Al4Ga2In3ScN10 (No. 5) was studied in DFT-PBEsol (remark: doubtful: it relaxed to a cell whose proportions differ from the given one's by over 8%), where its m_e* equals 0.24 m_0.
In2SeS (Pmn21) was studied in HSE12, where its m_e* equals 0.39 m_0.
Mo2SSe2Te (No. 8) was studied in r2SCAN+D3(BJ), where its m_e* equals 0.62 m_0.
Within DFT-r2SCAN, Zn2Cd3SeTe4 (No. 160) is found to have a m_e* of 0.10 m_0.
SnGeSSe (No. 11) was studied in LDA (VWN) (remark: doubtful), where its m_e* equals 0.33 m_0.
Within DFT-r2SCAN, CdZn5S5Se (No. 3) is found to have a m_e* of 0.18 m_0.
Within r2SCAN+D3(BJ), Hf3S2Se2Te2 (C2) is found to have a m_e* of 0.52 m_0.
Re2STe3 (P-1) was studied in r2SCAN+D3(BJ)-ATM, where its m_e* equals 1.02 m_0.
Within DFT-PBEsol, ordered Mg0.5Zn0.5S (No. 8) is found to have a m_e* of 0.21 m_0.
Within DFT-PBEsol, SnBi2O5 (No. 36) is found to have a m_e* of 0.49 m_0.
Within TPSS, CdAt2 (No. 164) is found to have a m_e* of 0.14 m_0.
Sn2CaSr3O8 (No. 38) was studied in DFT-PBEsol, where its m_e* equals 0.35 m_0.
ordered SrS0.8Se0.2 (No. 12) was studied in r2SCAN+D3(BJ)-ATM (remark: doubtful), where its m_e* equals 0.41 m_0.
ordered BaSe0.8Te0.2 (No. 71) was studied in DFT-r2SCAN (remark: doubtful), where its m_e* equals 0.42 m_0.
SbNSe (No. 14) was studied in TASK (remark: doubtful), where its m_e* equals 0.66 m_0.
Within DFT-PBEsol, In4GaP5 (I-4m2) is found to have a m_e* of 0.06 m_0.
Within r2SCAN+D3(BJ), Li4H16As3PC4O12 (P1) (remark: doubtful: the cell isn't fully relaxed) is found to have a m_e* of 0.58 m_0.
Within DFT-r2SCAN, InAg2CuP2O8 (No. 12) is found to have a m_e* of 0.61 m_0.
Within DFT-r2SCAN, ordered Mg0.2Cd0.8S (No. 160) is found to have a m_e* of 0.18 m_0.
β-tridymite SiO2 was studied in DFT-PBEsol, where its m_e* equals 0.59 m_0. Experiment gives SiO2 (amorphous) an electron mass of 0.5 m_e (film, tunnelling effective mass, thermally grown thin oxide, Fowler-Nordheim tunnelling).
rocksalt MgSe was studied in LAK (remark: doubtful), where its m_e* equals 0.30 m_0.
ZnTe (No. 166) was studied in HSE06+D3 (remark: doubtful), where its m_e* equals 0.18 m_0. Experimentally, ZnTe (cubic (Td), F-43m) has an electron mass of 0.12 m_e (single crystal).
A 2D form of ordered GaTe0.5S0.5 (No. 164) (4-layer) was studied in DFT (LDA), where its m_e* equals 0.14 m_0.
Ga2ZnPo2Te2 (No. 5) was studied in DFT-r2SCAN, where its m_e* equals 0.07 m_0.